ruthenium (Ru) [P6_3/mmc], interstitial B (B_i) diffusion, along [001], the fastest diffusion direction by RPBE + harmonic transition-state theory on rescaled r²SCAN geometries and vibrations (remark: the same calculation in r2SCAN missed its lab check on diffusivities) => common logarithm of the diffusion constant in m² s⁻¹ at 100 °C -28.7, common logarithm of the diffusion constant in m² s⁻¹ at 400 °C -18.7, common logarithm of the diffusion constant in m² s⁻¹ at 800 °C -14.0, apparent activation energy of the diffusion coefficient at 400 °C 1.67 eV, log₁₀ of the diffusivity prefactor in m²/s at 400 °C -6.2
bare monoclinic HfO2(-111), surface O atom (bonded to 2 Hf, and to C of the adsorbate; 0.1 Å above the adsorbate-free surface's top heavy atom) beside reacted hexafluorobutadiene (split into C4F5 (on Hf and O) and F (on Hf)), coverage 0.76 per nm² by HSE06 ΔSCF on r²SCAN+rVV10 geometries (remark: its lab check passed, but had no case like this; other products may be lower) => O 1s core-electron binding energy (CEBE) from the adsorbate-free substrate's vacuum level on a scale anchored to one measured line 537.63 eV, XPS chemical shift of O 1s from the substrate component 2.15 eV
a free-standing (100) film of 8 cation layers cut from anatase (I41/amd) TiO2, 2×1 cell, with 2 NH3 taken up on each face per 72 Å² cell by r²SCAN+rVV10 (remark: not checked against measurements) => mean bond length in cation plane 1 from each surface, averaged over both sides 1.917 angstrom, mean bond length in cation plane 2 from each surface, averaged over both sides 1.952 angstrom, mean bond length in cation plane 3 from each surface, averaged over both sides 1.940 angstrom, mean bond length in cation plane 4 from each surface, averaged over both sides 1.946 angstrom
polar orthorhombic (Pca21) ZrO2 with Ge on 9.38% of the cation sites, stress-free, one quasi-random Zr29Ge3O64 cell, uniform polarization reversal with the polar and spacer layers swapping roles by HSE06 on r²SCAN+rVV10 geometries (remark: not checked against measurements; the polar phase is strongly distorted; the path passes a structure below both polar states) => ΔEsw (switching barrier) 4.2 meV per formula unit